{"formula": "ordered Mg0.25Zn0.75", "sg": "Pmmn, orthorhombic", "xc": "r2SCAN", "wavelength (dip in reflectance) [nm]": 690, "reflectance (dip in reflectance) [%]": 73}
{"formula": "Ca2Zn2Si3", "sg": "Cmcm, orthorhombic", "xc": "r2SCAN", "wavelength (dip in reflectance) [nm]": 560, "reflectance (dip in reflectance) [%]": 46}
{"formula": "Ni2PtSn", "sg": "Fm-3m, cubic", "xc": "r2SCAN", "wavelength (dip in reflectance) [nm]": 460, "reflectance (dip in reflectance) [%]": 37}
{"formula": "Fe6RhSi", "sg": "P4/mmm, tetragonal", "xc": "r2SCAN", "wavelength (dip in reflectance) [nm]": 400, "reflectance (dip in reflectance) [%]": 51}
{"formula": "Mg2Pt9In", "sg": "P4/mmm", "xc": "r2SCAN", "wavelength (dip in reflectance) [nm]": 670, "reflectance (dip in reflectance) [%]": 58}
{"formula": "Y4CPS2", "sg": "P2/m, monoclinic", "xc": "r2SCAN", "wavelength (dip in reflectance) [nm]": 410, "reflectance (dip in reflectance) [%]": 23}
{"formula": "Cu6InO8", "sg": "Fm-3m", "xc": "r2SCAN", "wavelength (dip in reflectance) [nm]": 620, "reflectance (dip in reflectance) [%]": 15}
{"formula": "La2ZnGa", "sg": "Fm-3m, cubic", "xc": "r2SCAN", "wavelength (dip in reflectance) [nm]": 580, "reflectance (dip in reflectance) [%]": 59}
{"formula": "HoTiSi", "sg": "P4/nmm, tetragonal", "xc": "r2SCAN", "wavelength (dip in reflectance) [nm]": 720, "reflectance (dip in reflectance) [%]": 42}
{"formula": "Ti3MnCu2Al3", "sg": "P-62m", "xc": "r2SCAN", "wavelength (dip in reflectance) [nm]": 400, "reflectance (dip in reflectance) [%]": 46}
{"formula": "ScRhCu4", "sg": "F-43m, cubic", "xc": "r2SCAN", "wavelength (dip in reflectance) [nm]": 650, "reflectance (dip in reflectance) [%]": 48}
{"formula": "ScPd2Ga", "sg": "Fm-3m, cubic", "xc": "r2SCAN", "wavelength (dip in reflectance) [nm]": 520, "reflectance (dip in reflectance) [%]": 26}
{"formula": "BaGa2Al4", "sg": "Cmmm, orthorhombic", "xc": "r2SCAN", "wavelength (dip in reflectance) [nm]": 630, "reflectance (dip in reflectance) [%]": 66}
{"formula": "Th2Ga", "sg": "I4/mcm, tetragonal", "xc": "r2SCAN", "wavelength (dip in reflectance) [nm]": 610, "reflectance (dip in reflectance) [%]": 70}
{"formula": "La2YP3", "sg": "P-3m1, trigonal", "xc": "r2SCAN+rVV10", "wavelength (dip in reflectance) [nm]": 500, "reflectance (dip in reflectance) [%]": 31}
{"formula": "BiZr4Te3", "sg": "Pmmn, orthorhombic", "xc": "r2SCAN+rVV10", "wavelength (dip in reflectance) [nm]": 410, "reflectance (dip in reflectance) [%]": 39}
{"formula": "Ti2CuGa3", "sg": "Cm, monoclinic", "xc": "r2SCAN", "wavelength (dip in reflectance) [nm]": 530, "reflectance (dip in reflectance) [%]": 42}
{"formula": "BaRhIrGa2", "sg": "P4/nmm, tetragonal", "xc": "r2SCAN", "wavelength (dip in reflectance) [nm]": 610, "reflectance (dip in reflectance) [%]": 53}
{"formula": "Y3Pt2Sn3", "sg": "P-62m, hexagonal", "xc": "r2SCAN", "wavelength (dip in reflectance) [nm]": 520, "reflectance (dip in reflectance) [%]": 49}
{"formula": "Na2HfReO6", "sg": "I4/m, tetragonal", "xc": "r2SCAN", "wavelength (dip in reflectance) [nm]": 720, "reflectance (dip in reflectance) [%]": 1}
{"formula": "NbRhPdPt", "sg": "I-4m2, tetragonal", "xc": "r2SCAN", "wavelength (dip in reflectance) [nm]": 660, "reflectance (dip in reflectance) [%]": 53}
{"formula": "Lu5Ge3C", "sg": "P63/mcm, hexagonal", "xc": "r2SCAN", "wavelength (dip in reflectance) [nm]": 630, "reflectance (dip in reflectance) [%]": 40}
{"formula": "Sr2NiP", "sg": "R3m", "xc": "r2SCAN+rVV10", "wavelength (dip in reflectance) [nm]": 530, "reflectance (dip in reflectance) [%]": 35}
{"formula": "Sr3Pd4In4", "sg": "I-43m, cubic", "xc": "r2SCAN", "wavelength (dip in reflectance) [nm]": 570, "reflectance (dip in reflectance) [%]": 42}